Relaxed structures from a DFT study of interstitial O near the interface of HfSiO4 on Si(001)

They can include metastable forms and reference structures, such as a clean host or a free molecule. Learned potentials proposed many of the starting structures, and made any amorphous part.

A periodic cell (H4Hf19O89Si123), relaxed in HSE06:
235
Lattice="10.8885 0 0 0 10.8885 0 -1.2979 0.0441 32.6726" pbc="T T T"
O 1.235 3.977 0.125
O 3.627 6.831 0.136
O 9.281 1.5 0.213
Si 5.51 10.081 0.313
Si 0.303 5.28 0.49
Si 4.846 5.776 0.462
O 5.88 0.76 0.615
Si 7.432 8.648 0.614
Si 10.347 0.374 0.73
Si 8.221 2.651 0.694
Si 2.569 7.938 0.744
Si 2.306 2.914 0.786
Si 9.418 4.288 1.783
Si 6.472 6.885 1.817
Si 6.614 1.496 1.909
Si 3.855 4.188 1.95
Si 3.84 9.516 1.896
Si 9.158 9.611 1.906
Si 1.064 1.432 2.065
Si 1.121 6.777 2.086
Si 7.92 5.539 3.126
Si 10.559 8.222 3.234
Si 2.495 0.029 3.253
Si 7.856 0.061 3.325
Si 5.196 2.786 3.258
Si 10.614 2.879 3.314
Si 5.139 8.16 3.304
Si 2.512 5.473 3.412
Si 3.817 1.419 4.616
Si 9.242 1.467 4.625
Si 6.597 4.161 4.563
Si 9.212 6.867 4.598
Si 1.093 9.565 4.584
Si 6.497 9.558 4.646
Si 1.1 4.135 4.715
Si 3.836 6.858 4.729
Si 10.629 0.071 5.935
Si 5.155 0.053 5.988
Si 2.455 2.743 6.014
Si 7.898 2.805 5.986
Si 5.233 5.48 5.988
Si 10.589 5.523 5.981
Si 2.432 8.233 6.003
Si 7.873 8.208 5.99
Si 6.532 1.423 7.32
Si 3.84 4.125 7.324
Si 1.068 6.868 7.337
Si 9.265 9.59 7.296
Si 1.083 1.39 7.361
Si 9.256 4.15 7.359
Si 6.545 6.845 7.381
Si 3.794 9.592 7.364
Si 2.438 0.046 8.735
Si 7.896 0.047 8.654
Si -0.275 2.77 8.704
Si 5.185 2.775 8.685
Si 2.455 5.496 8.652
Si 7.902 5.488 8.74
Si -0.282 8.234 8.677
Si 5.159 8.214 8.711
Si 3.835 1.427 10.043
Si 9.224 1.399 10.039
Si 1.119 4.14 10.031
Si 6.553 9.58 10.044
Si 6.521 4.118 10.079
Si 3.78 6.843 10.054
Si 9.266 6.881 10.056
Si 1.071 9.552 10.07
Si -0.312 0.029 11.383
Si 5.193 0.062 11.388
Si 7.856 2.723 11.428
Si 2.503 2.805 11.39
Si -0.242 5.513 11.372
Si 5.147 5.494 11.412
Si 2.427 8.189 11.438
Si 7.895 8.215 11.426
Si 1.112 1.4 12.629
Si 9.257 4.139 12.66
Si 3.841 9.579 12.717
Si 3.839 4.143 12.83
Si 1.076 6.824 12.825
Si 6.502 6.853 12.763
Si 9.237 9.58 12.803
Si 6.493 1.376 12.85
Si -0.224 2.777 13.921
Si 2.45 0.061 13.998
Si 7.858 5.419 14.035
Si 5.178 8.265 14.134
Si 5.158 2.765 14.24
Si 2.474 5.493 14.201
Si -0.317 8.19 14.158
Si 7.849 10.879 14.209
Si 9.319 1.467 15.279
Si 1.061 4.052 15.411
Si 9.09 6.839 15.422
Si 1.16 9.578 15.385
Si 3.674 1.397 15.501
Si 3.867 6.891 15.534
Si 6.613 4.091 15.567
Si 6.525 9.507 15.683
Si -0.125 0.207 16.578
Si -0.499 5.315 16.566
Si 5.632 5.893 16.697
Si 8.364 2.978 16.785
Si 2.742 8.539 16.809
Si 4.897 10.8 16.819
Si 2.012 2.453 16.876
Si 7.329 7.557 16.881
O 9.364 4.215 17.226
O 0.904 1.278 17.338
O 3.847 9.652 17.514
H 9.989 10.349 17.598
O 0.311 6.196 17.657
O 5.35 0.821 18.11
O 8.211 2.059 18.092
H 5.247 5.535 18.084
O 2.081 8.21 18.268
O 2.362 2.979 18.362
O 7.636 7.541 18.491
Hf 0.584 7.17 19.296
O 3.149 0.647 19.621
Si 4.78 0.999 19.606
O -0.332 0.447 19.828
O 9.913 8.558 19.767
Hf 3.194 9.416 19.878
Hf 8.825 1.723 19.951
Hf 1.519 2.106 19.982
O 9.813 5.884 20.003
O -0.124 3.254 20.146
O 4.143 7.732 20.088
O 5.083 2.446 20.228
O 4.335 5.046 20.248
O 7.492 0.392 20.301
O 1.944 6.248 20.299
O 1.266 9.219 20.316
O 8.322 3.64 20.44
Hf 8.242 7.288 20.357
Si -0.233 9.842 20.496
O 5.193 10.534 20.466
Si 9.71 4.387 20.713
Si 3.507 6.366 20.724
Si 4.241 3.621 21.005
O 2.702 3.176 21.088
O 7.598 8.985 21.265
Si 6.615 10.355 21.434
O 7.053 6.224 21.657
O 1.376 0.95 21.879
O 3.156 9.759 22.043
O 9.314 1.651 22.104
O -0.62 9.901 22.057
O 9.948 4.725 22.286
O 3.599 6.568 22.303
O 9.288 7.354 22.346
O 4.899 3.875 22.497
O 5.734 9.232 22.588
Si 2.65 0.29 22.705
O 6.906 0.553 22.654
O 3.814 1.346 22.923
Si 8.006 1.656 23.122
Si 9.654 6.026 23.213
Hf 7.343 7.997 23.187
Hf -0.2 0.392 23.306
Hf 6.55 5.033 23.323
Hf 4.125 8.187 23.305
O 7.318 3.091 23.369
O 5.731 6.953 23.878
O 8.247 5.889 24.049
O 2.088 7.966 24.041
O 1.825 10.888 24.083
Hf 4.564 2.67 24.196
O 0.045 6.161 24.162
O 8.894 0.986 24.349
O 7.841 9.121 24.663
Si 1.326 6.798 24.889
O 5.638 1.288 25.039
O -0.253 10.03 24.951
O 3.979 9.233 25.117
O 5.619 4.361 25.169
O 3.002 3.107 25.318
O 2.416 5.651 25.254
Hf 1.708 9.421 25.701
Hf 8.843 10.311 25.804
Si 2.514 4.359 26.222
O 0.907 7.676 26.178
Si 5.881 1.067 26.596
Si 4.517 9.238 26.642
O 7.421 0.66 26.923
O 1.062 4.221 26.944
O 9.812 1.15 26.97
O 5.619 8.111 27.007
O 5.041 10.688 27.093
Hf 5.704 4.386 27.212
O 1.185 10.607 27.222
O 5.605 2.456 27.335
O 3.128 9.042 27.438
O 8.964 9.173 27.421
O 3.578 4.557 27.46
O 7.625 4.679 27.721
Si 0.185 0.741 27.839
O 1.105 1.974 28.433
O 5.186 6.085 28.608
Si 5.771 7.601 28.565
Hf 8.381 1.081 28.691
Hf 0.594 4.061 28.79
O 9.563 3.192 28.885
Si 8.433 8.883 28.911
Si 8.645 4.582 28.97
O -0.923 5.59 29.046
O 7.343 7.67 28.959
O 3.466 0.755 29.116
O -0.624 0.269 29.196
O 4.843 8.497 29.506
O 7.793 10.256 29.464
Si 2.266 1.646 29.629
O 5.259 3.783 29.599
O 1.612 5.679 29.647
Hf 3.253 9.658 29.561
Hf 3.675 4.991 29.724
O 7.196 2.073 29.839
O 1.483 8.731 29.813
O 2.403 3.263 29.905
O -1.164 8.488 29.866
O 7.733 4.564 30.314
Hf 0.157 7.01 30.361
Si 6.575 3.406 30.468
O 1.497 0.674 30.676
Hf 0.143 10.085 30.778
O 3.632 9.904 31.508
O 3.955 5.376 31.61
O -0.922 6.116 31.741
O 6.188 3.265 32.021
H 6.644 8.213 31.972
O 0.462 8.428 32.052
O -1.097 10.767 32.081
H 1.711 2.276 32.357

A periodic cell (H4Hf19O89Si123, charge -1, net moment 1 μB), relaxed in HSE06:
235
Lattice="10.8885 0 0 0 10.8885 0 -1.2979 0.0441 32.6726" pbc="T T T"
O 9.261 1.439 0.168
O 1.076 4.018 0.216
O 3.541 6.698 0.161
Si 4.835 5.697 0.416
O 5.043 2.373 0.457
Si 0.173 5.331 0.527
Si 5.636 10.205 0.456
Si 8.121 2.525 0.627
Si 10.326 0.33 0.729
Si 2.113 2.837 0.653
Si 7.397 8.602 0.683
Si 2.561 7.881 0.774
Si 4.207 3.572 1.319
Si 6.163 1.48 1.39
Si 9.29 4.205 1.789
Si 6.39 6.839 1.846
Si 3.851 9.506 1.879
Si 9.12 9.593 1.925
Si 0.996 1.404 2.09
Si 1.095 6.748 2.138
Si 7.843 5.488 3.14
Si 2.454 10.877 3.238
Si 7.748 0.094 3.252
Si 5.183 2.685 3.294
Si 10.551 2.861 3.329
Si 2.555 5.321 3.292
Si 5.092 8.134 3.332
Si 10.52 8.207 3.264
Si 3.76 1.373 4.627
Si 9.163 1.431 4.599
Si 6.532 4.12 4.578
Si 9.159 6.829 4.591
Si 1.055 9.545 4.596
Si 6.473 9.555 4.624
Si 1.082 4.134 4.676
Si 3.749 6.781 4.678
Si 10.575 0.056 5.924
Si 5.114 0.015 5.989
Si 2.397 2.722 6.002
Si 7.853 2.774 5.989
Si 5.167 5.459 5.979
Si 10.553 5.491 5.966
Si 2.395 8.188 5.988
Si 7.83 8.186 5.979
Si 6.486 1.395 7.32
Si 3.791 4.095 7.317
Si 1.023 6.841 7.327
Si 9.226 9.563 7.286
Si 1.035 1.368 7.355
Si 9.219 4.124 7.352
Si 6.497 6.82 7.367
Si 3.755 9.55 7.357
Si 7.858 0.021 8.65
Si 2.413 5.471 8.647
Si 2.401 0.022 8.721
Si -0.314 2.75 8.704
Si 5.144 2.753 8.682
Si 7.862 5.466 8.727
Si -0.319 8.212 8.671
Si 5.123 8.188 8.711
Si 3.796 1.402 10.038
Si 9.188 1.376 10.034
Si 1.082 4.119 10.031
Si 3.744 6.817 10.05
Si 9.228 6.858 10.048
Si 6.518 9.556 10.042
Si 6.486 4.098 10.073
Si 1.037 9.532 10.062
Si 5.161 0.045 11.385
Si 7.825 2.706 11.423
Si 2.472 2.787 11.389
Si -0.276 5.496 11.369
Si 5.117 5.475 11.409
Si 2.396 8.171 11.432
Si 7.865 8.196 11.423
Si -0.342 10.9 11.378
Si 1.082 1.383 12.629
Si 9.226 4.122 12.658
Si 3.812 9.561 12.713
Si 6.464 1.36 12.846
Si 3.811 4.125 12.828
Si 1.048 6.808 12.821
Si 6.475 6.834 12.762
Si 9.21 9.563 12.799
Si -0.249 2.764 13.921
Si 2.426 0.047 13.996
Si 7.835 5.405 14.037
Si 5.154 8.252 14.131
Si 5.137 2.754 14.239
Si 2.452 5.481 14.198
Si -0.339 8.178 14.156
Si 7.826 10.868 14.204
Si 9.295 1.455 15.281
Si 1.041 4.041 15.409
Si 9.072 6.827 15.421
Si 1.138 9.565 15.386
Si 3.654 1.385 15.497
Si 3.847 6.88 15.535
Si 6.593 4.079 15.572
Si 6.505 9.494 15.677
Si -0.145 0.197 16.577
Si -0.511 5.309 16.569
Si 5.616 5.887 16.699
Si 8.35 2.973 16.79
Si 2.729 8.536 16.808
Si 4.885 10.794 16.814
Si 1.995 2.442 16.871
Si 7.315 7.549 16.881
O 9.35 4.211 17.229
O 0.887 1.27 17.331
O 3.834 9.65 17.517
H 9.974 10.346 17.607
O 0.303 6.187 17.664
O 5.351 0.814 18.103
O 8.212 2.06 18.104
H 5.232 5.53 18.086
O 2.073 8.21 18.27
O 2.352 2.966 18.358
O 7.635 7.542 18.492
Hf 0.591 7.167 19.297
O 3.162 0.65 19.624
Si 4.792 1.003 19.602
O -0.308 0.453 19.834
O 9.929 8.565 19.767
Hf 3.203 9.422 19.882
Hf 8.845 1.728 19.957
Hf 1.531 2.107 19.993
O 9.82 5.888 20.008
O 4.156 7.737 20.069
O 5.097 2.454 20.214
O -0.106 3.264 20.155
O 4.348 5.054 20.247
O 7.513 0.398 20.302
O 1.959 6.255 20.305
O 1.282 9.222 20.329
Hf 8.251 7.297 20.357
O 8.338 3.643 20.451
Si -0.216 9.846 20.503
O 5.212 10.545 20.47
Si 9.725 4.394 20.722
Si 3.524 6.378 20.722
Si 4.261 3.627 21.002
O 2.722 3.182 21.088
O 7.611 8.995 21.265
Si 6.634 10.369 21.44
O 7.069 6.238 21.653
O 1.403 0.955 21.889
O 3.182 9.768 22.047
O 9.347 1.656 22.106
O -0.602 9.907 22.062
O 9.97 4.74 22.293
O 3.631 6.591 22.297
O 9.307 7.367 22.338
O 4.929 3.88 22.488
O 5.757 9.253 22.6
Si 2.68 0.299 22.716
O 6.939 0.569 22.654
O 3.844 1.355 22.925
Si 8.041 1.668 23.126
Si 9.675 6.046 23.213
Hf 7.367 8.013 23.193
Hf -0.167 0.39 23.32
Hf 6.576 5.04 23.326
Hf 4.149 8.201 23.323
O 7.366 3.113 23.36
O 5.756 6.971 23.881
O 8.268 5.912 24.047
O 2.112 7.987 24.032
O 1.861 10.898 24.096
Hf 4.595 2.688 24.196
O 0.062 6.195 24.163
O 8.929 0.998 24.354
O 7.883 9.134 24.661
Si 1.357 6.817 24.88
O 5.715 1.326 25.007
O -0.219 10.03 24.954
O 5.645 4.389 25.144
O 3.997 9.229 25.145
O 2.441 5.654 25.208
O 3.03 3.116 25.312
Hf 1.764 9.429 25.737
Hf 8.886 10.318 25.816
Si 2.55 4.381 26.203
O 0.966 7.677 26.188
Si 5.937 1.109 26.57
Si 4.54 9.291 26.676
O 7.463 0.671 26.919
O 1.106 4.248 26.938
O -1.034 1.157 26.982
O 5.675 8.198 27.038
O 5.059 10.758 27.051
Hf 5.75 4.438 27.209
O 1.2 10.616 27.225
O 5.663 2.508 27.285
O 3.623 4.609 27.42
O 9.009 9.182 27.429
O 3.161 9.107 27.479
O 7.683 4.73 27.673
Si 0.228 0.761 27.861
O 1.165 1.993 28.425
O 5.212 6.156 28.581
Si 5.81 7.667 28.591
Hf 8.429 1.096 28.688
Hf 0.642 4.08 28.788
O 9.609 3.219 28.851
Si 8.7 4.618 28.926
Si 8.489 8.897 28.925
O -0.867 5.614 29.033
O 7.388 7.697 28.981
O 3.588 0.826 29.085
O -0.576 0.306 29.225
O 5.316 3.85 29.517
O 4.895 8.565 29.54
O 7.852 10.273 29.473
Si 2.36 1.675 29.599
Hf 3.715 5.054 29.691
O 1.642 5.693 29.657
Hf 3.329 9.763 29.698
O 7.223 2.118 29.769
O 2.46 3.292 29.887
O -1.09 8.505 29.859
O 1.587 8.745 29.906
O 7.779 4.61 30.257
Si 6.62 3.458 30.405
Hf 0.192 7.006 30.427
O 1.635 0.591 30.578
Hf 0.197 10.077 30.79
O 4.03 5.531 31.521
O 3.817 10.115 31.584
O -0.964 6.138 31.752
O 6.258 3.306 31.944
H 6.551 8.221 32.002
H 1.064 2.174 32.054
O 0.467 8.406 32.078
O -1.038 10.755 32.103

A periodic cell (H4Hf19O89Si123, charge -2), relaxed in HSE06:
235
Lattice="10.8885 0 0 0 10.8885 0 -1.2979 0.0441 32.6726" pbc="T T T"
O 3.511 6.702 0.128
O 9.245 1.43 0.173
O 1.068 4.026 0.224
O 5.058 2.38 0.417
Si 4.801 5.698 0.437
Si 5.641 10.221 0.493
Si 8.104 2.514 0.648
Si 0.17 5.339 0.556
Si 10.31 0.322 0.74
Si 2.104 2.842 0.661
Si 7.394 8.605 0.708
Si 2.547 7.878 0.797
Si 4.209 3.554 1.294
Si 6.161 1.481 1.425
Si 9.281 4.201 1.798
Si 6.364 6.844 1.861
Si 3.85 9.5 1.894
Si 9.13 9.578 1.95
Si 0.983 1.406 2.094
Si 1.092 6.747 2.173
Si 7.826 5.487 3.142
Si 7.719 0.123 3.17
Si 5.172 2.679 3.237
Si 2.594 5.293 3.223
Si 2.443 10.877 3.241
Si 10.545 2.864 3.346
Si 10.519 8.199 3.256
Si 5.084 8.138 3.361
Si 3.761 1.385 4.606
Si 9.143 1.404 4.574
Si 6.505 4.106 4.558
Si 1.095 4.168 4.646
Si 9.149 6.832 4.59
Si 1.041 9.544 4.599
Si 6.501 9.575 4.6
Si 3.709 6.772 4.663
Si 10.563 0.067 5.915
Si 5.118 0.019 5.962
Si 2.389 2.734 5.977
Si 7.845 2.767 5.962
Si 5.15 5.461 5.957
Si 10.549 5.487 5.952
Si 2.392 8.192 5.984
Si 7.815 8.192 5.97
Si 1.035 1.373 7.338
Si 6.48 1.396 7.305
Si 3.784 4.094 7.303
Si 9.209 4.119 7.331
Si 1.014 6.842 7.318
Si 3.757 9.558 7.341
Si 9.221 9.564 7.277
Si 6.488 6.815 7.35
Si 7.853 0.023 8.638
Si 2.408 5.472 8.636
Si 2.402 0.027 8.706
Si -0.319 2.751 8.688
Si 5.139 2.754 8.669
Si 7.856 5.463 8.711
Si -0.325 8.213 8.662
Si 5.12 8.188 8.696
Si 3.793 1.404 10.027
Si 9.184 1.378 10.023
Si 1.076 4.12 10.019
Si 3.74 6.819 10.038
Si 9.222 6.857 10.036
Si 1.036 9.535 10.049
Si 6.514 9.556 10.031
Si 6.482 4.098 10.061
Si 5.158 0.046 11.376
Si 7.822 2.707 11.414
Si 2.468 2.788 11.379
Si -0.281 5.497 11.36
Si 5.114 5.477 11.399
Si 2.394 8.173 11.421
Si 7.861 8.196 11.414
Si -0.344 10.902 11.368
Si 1.08 1.384 12.622
Si 9.224 4.122 12.651
Si 3.81 9.562 12.706
Si 6.462 1.36 12.838
Si 3.809 4.127 12.82
Si 1.045 6.809 12.812
Si 6.472 6.834 12.755
Si 9.209 9.563 12.791
Si -0.251 2.764 13.916
Si 2.424 0.048 13.99
Si 7.834 5.406 14.032
Si 5.152 8.253 14.126
Si 5.136 2.754 14.232
Si 2.45 5.483 14.191
Si -0.341 8.179 14.15
Si 7.825 10.868 14.198
Si 9.294 1.455 15.277
Si 1.04 4.041 15.405
Si 9.071 6.828 15.419
Si 1.138 9.566 15.383
Si 3.653 1.384 15.494
Si 3.846 6.881 15.53
Si 6.591 4.079 15.568
Si 6.504 9.494 15.674
Si -0.145 0.199 16.575
Si -0.512 5.308 16.564
Si 5.615 5.887 16.695
Si 8.35 2.972 16.786
Si 2.73 8.536 16.804
Si 4.884 10.795 16.812
Si 1.995 2.442 16.868
Si 7.315 7.549 16.881
O 9.35 4.21 17.229
O 0.886 1.272 17.335
O 3.833 9.652 17.523
H 9.975 10.35 17.607
O 0.301 6.183 17.666
O 5.351 0.815 18.104
O 8.216 2.062 18.106
H 5.231 5.533 18.083
O 2.076 8.207 18.27
O 2.353 2.964 18.359
O 7.636 7.539 18.495
Hf 0.594 7.164 19.294
O 3.166 0.649 19.628
Si 4.796 1.002 19.603
O -0.302 0.451 19.835
O 9.935 8.563 19.767
Hf 3.207 9.42 19.875
Hf 8.85 1.726 19.955
Hf 1.535 2.105 19.992
O 9.823 5.886 20.01
O 4.158 7.735 20.071
O 5.1 2.452 20.22
O -0.103 3.263 20.157
O 7.519 0.396 20.3
O 4.351 5.051 20.255
O 1.962 6.253 20.305
O 1.288 9.222 20.329
Hf 8.252 7.294 20.359
O 8.342 3.641 20.451
Si -0.21 9.844 20.504
O 5.219 10.545 20.469
Si 9.727 4.392 20.723
Si 3.527 6.376 20.726
Si 4.265 3.624 21.011
O 2.725 3.18 21.09
O 7.618 8.995 21.266
Si 6.641 10.368 21.441
O 7.074 6.236 21.655
O 1.408 0.953 21.891
O 3.189 9.77 22.047
O 9.352 1.653 22.104
O -0.597 9.904 22.062
O 9.972 4.738 22.294
O 3.634 6.591 22.3
O 9.312 7.366 22.338
O 4.932 3.876 22.497
O 5.764 9.254 22.6
Si 2.686 0.3 22.719
O 6.945 0.571 22.652
O 3.847 1.359 22.932
Si 8.049 1.668 23.128
Si 9.679 6.045 23.214
Hf 7.373 8.014 23.197
Hf -0.162 0.384 23.326
Hf 6.577 5.038 23.341
Hf 4.154 8.205 23.324
O 7.377 3.114 23.36
O 5.761 6.973 23.883
O 2.122 7.982 24.037
O 8.273 5.913 24.05
O 1.865 10.895 24.098
Hf 4.598 2.689 24.214
O 0.069 6.194 24.158
O 8.936 0.999 24.355
O 7.891 9.139 24.66
Si 1.361 6.815 24.883
O 5.721 1.321 25.011
O -0.218 10.028 24.953
O 5.65 4.386 25.148
O 4.013 9.232 25.138
O 2.439 5.648 25.212
O 3.028 3.114 25.319
Hf 1.777 9.424 25.747
Hf 8.894 10.318 25.828
Si 2.552 4.38 26.216
O 0.962 7.676 26.186
Si 5.942 1.104 26.577
Si 4.543 9.286 26.678
O 7.469 0.673 26.926
O -1.027 1.153 26.987
O 1.11 4.247 26.951
O 5.678 8.192 27.035
O 5.063 10.753 27.054
Hf 5.752 4.436 27.238
O 1.208 10.63 27.211
O 5.655 2.505 27.282
O 3.63 4.612 27.421
O 9.018 9.175 27.43
O 3.155 9.099 27.459
O 7.689 4.723 27.682
Si 0.238 0.763 27.869
O 1.174 1.992 28.439
O 5.215 6.16 28.59
Si 5.816 7.67 28.594
Hf 8.44 1.094 28.701
Hf 0.65 4.082 28.808
O 9.615 3.21 28.859
Si 8.709 4.611 28.938
Si 8.504 8.89 28.932
O -0.859 5.605 29.043
O 7.396 7.695 28.976
O 3.596 0.828 29.098
O -0.564 0.299 29.227
O 5.329 3.856 29.512
O 4.904 8.58 29.529
O 7.862 10.267 29.471
Si 2.369 1.675 29.617
Hf 3.717 5.059 29.72
O 1.649 5.692 29.668
Hf 3.337 9.772 29.745
O 7.221 2.118 29.76
O 2.469 3.294 29.897
O -1.079 8.499 29.865
O 1.6 8.748 29.928
O 7.786 4.604 30.264
Si 6.625 3.455 30.417
Hf 0.207 7.009 30.47
O 1.645 0.586 30.589
Hf 0.197 10.08 30.815
O 4.025 5.543 31.535
O 3.823 10.107 31.608
O -0.962 6.141 31.767
O 6.262 3.3 31.948
H 6.52 8.216 32.018
H 1.021 2.182 32.05
O 0.451 8.421 32.097
O -1.052 10.773 32.096
